At the PBE0-D3(BJ)/SMD//B3LYP-D4 level, the aqueous cleavage of the Si-Cl bond of Si(SiH3)3-Cl (a cluster model of silicon after a halogen's etch) by acid hydrolysis with H3O⁺ (4 further explicit waters, etchant at 1 mol/L, associative path) (remark: this method missed its lab check; the change with temperature is unreliable; probably too high, as the hydronium must stay beside the bond) shows a log10 of the reaction rate per bond in 1/s from the Eyring equation at 80 °C with 1 M etchant of 3.5 and a log10 of the reaction rate per bond in 1/s from the Eyring equation at 160 °C with 1 M etchant of 3.3. According to HSE06 on r²SCAN geometries, a Ga atom (bonded to 4 O; 3.49 Å from the defect) at interstitial H (charge -1; as H on metal; nearest metals Ga at 1.5 Å, Ga at 2.7 Å, Ga at 2.8 Å, Ga at 3.2 Å and Zn at 3.3 Å) in a-InGaZnO4 at a low density of 5.53 g/cm³ (remark: such values missed their lab check; a learned potential made the glass; usually not the lowest form at this charge; includes a lasting rearrangement of the glass) has a ⁷¹Ga quadrupole coupling C_Q (eQV_zz/h) of 20.8 MHz. At the DFT (LDA) level, GaN, layered hexagonal, buckling suppressed by constraint, cation-site dopants Ca (16.7%) and Si (16.7%) (on a wurtzite-phase (0001) template at -2% epitaxial strain, single quasirandom Ga32Ca8Si8N48 supercell) (remark: not checked against measurements) shows an a-axis lattice parameter of 3.143 Å and a unit-cell dimension along the c axis of 5.691 Å. According to r²SCAN ΔSCF on r²SCAN+rVV10 geometries, a surface O atom (bonded to 3 Hf, and to Al of the adsorbate; 1.1 Å below the adsorbate-free surface's top heavy atom) beside intact adsorbed AlMeCl2 on hydroxylated (-111) surface of monoclinic HfO2 with 2.3 terminal and 2.3 bridging OH groups per nm² (coverage 0.76 × 10¹⁴ cm⁻²) (remark: its lab check passed, but had no case like this; a bond of the surface opens) has an O 1s core-level binding energy (CLBE, from the surface's pre-adsorption vacuum level, aligned to one measured peak) of 535.42 eV, an O 1s core-level shift with respect to the substrate line of 0.21 eV, an O 1s CLS in the initial-state approximation, relative to the substrate peak of -0.02 eV and a final-state contribution to the O 1s core-level shift relative to the substrate peak of 0.23 eV. At the DFT-r2SCAN level, the Si-for-C substitution in the near-interface region of the SiO2/4H-SiC(1-100) stack (1.9 Å into the 4H-SiC from interface 1, at a site bonded to 4 Si, Fermi level at the VBM of 4H-SiC, against Si and graphite) (remark: one site in one model; not checked against measurements) shows an E_form(q = +1) of 4.11 eV and an E_form(q = 0) of 4.11 eV. At the transition-state theory on RPBE with PBEsol's prefactor level, a single Bi adatom at an A step (with a square microfacet) of Rh(111) (remark: the same calculation in r2SCAN+rVV10 missed its lab check on barriers) shows a Γ_hop per path on the terrace at 25 °C of 2e+09 s⁻¹, a Γ_hop per path on the terrace at 100 °C of 7.5e+09 s⁻¹ and a Γ_hop per path on the terrace at 250 °C of 3.3e+10 s⁻¹. At the r²SCAN + T-matrix and Boltzmann transport level, substitutional Zn on the In site (Zn_In) in bixbyite In2O3 (C2-symmetric In site, neutral, 1 unpaired electron) (remark: this method missed its lab check; leaves out scattering by the defect's spin or reorientation; the change in the bonds probably reaches beyond the atoms calculated; sensitive to a small gap between the defect's levels) shows a defect concentration at which κ_latt(300 K) is 10% below its defect-free value of 1.4e+20 cm^-3. According to ωB97X-D3(BJ), gaseous SeCl(OSiMe3)⁺ (doublet, cation of: chloro(trimethylsiloxo)selenium) has a zero-point energy of 3.197 eV. According to r²SCAN with semicore states, an In atom (bonded to 5 O at 2.02 to 2.18 Å) in In-Ga-Zn oxide (amorphous, 10:1:1 metal atomic ratio) (defect-free, melt-quenched sample 5) (remark: such values missed their lab check, which had only other elements; a learned potential made the glass) has an indium-115 quadrupolar coupling C_Q of -169 MHz. At the r²SCAN with semicore states level, a Zn atom (bonded to 5 O at 2.01 to 2.23 Å) in In-Ga-Zn oxide (amorphous, 5:1:3 metal atomic ratio) (defect-free, melt-quenched sample 5) (remark: such values missed their lab check; a learned potential made the glass) shows a zinc-67 quadrupolar coupling C_Q of 9.0 MHz. At the ωB97M-V//ωB97X-D3(BJ) level, the gas-phase protolysis SiHCl2N(CH3)2 + HCl → SiCl3N(CH3)2 + H2 shows an Eckart tunnelling factor κ at 100 °C for the highest TS of 1.5, an Eckart tunnelling factor κ at 200 °C for the highest TS of 1.3, an Eckart tunnelling factor κ at 300 °C for the highest TS of 1.2 and an Eckart tunnelling factor κ at 400 °C for the highest TS of 1.1. At the rev-vdW-DF2 level, Al(C2H5)F on the Al-terminated (10-11) surface of Ni2Al3 shows an adsorbate net charge from Bader charge analysis of -0.47 e, a ΔΦ upon adsorption (1 adsorbate per 1.21 nm²) of 0.16 eV and a wavenumber of the stiffest harmonic adsorbate mode of 2977 1/cm. At the rev-vdW-DF2 level, SiCl3OC(CH3)(CHC(CH3)(O)) adsorbed on Sc/Si-terminated ScSi(010) (axes c < a < b) (remark: this method missed its lab check; a lower, chelated state may have been missed) shows an adsorption energy, with more negative values meaning stronger binding of -3.35 eV and a formation energy with respect to gaseous CH4, H2O, SiH4, HCl and H2 of -0.84 eV. At the PW6B95-D3(BJ)//ωB97X-D3(BJ) level, the gas-phase abstraction Rh(MeCp)(chd) + Cl → Rh(cyclo[C(CH2)CHCHCHCH])(chd) + HCl (chd: 1,3-cyclohexadiene) (remark: the same calculation in ωB97M-V missed its lab check on transition metals' reaction enthalpies) shows an enthalpy change from reactants to products at 298 K of -55.7 kJ mol⁻¹. According to r²SCAN ΔSCF on r²SCAN+rVV10 geometries, an F atom (bonded to S; F-S 1.54 Å) of intact adsorbed SF4 on clean (0001)-oriented α-Al2O3 surface (coverage 0.73 × 10¹⁴ cm⁻²) (remark: not checked against measurements; partly dissociated, with a bond stretched by over 18%; at best metastable, as a reacted form is lower) has an initial-state part of the F 1s shift (relative to F bonded to S in gaseous SF4, 1.56 Å from its heavy neighbour) of 0.46 eV. According to r²SCAN+rVV10, diamond(100)-(2×1), with one H on each dimer atom, after replacing 7.9 H per nm² by F (surface area of 1.01 nm² per cell) (remark: this method missed its lab check on level shifts) has an E_VBM − E_vac for the upper half of the slab of -6.69 eV and an E_CBM − E_vac for the slab's top half of -1.23 eV.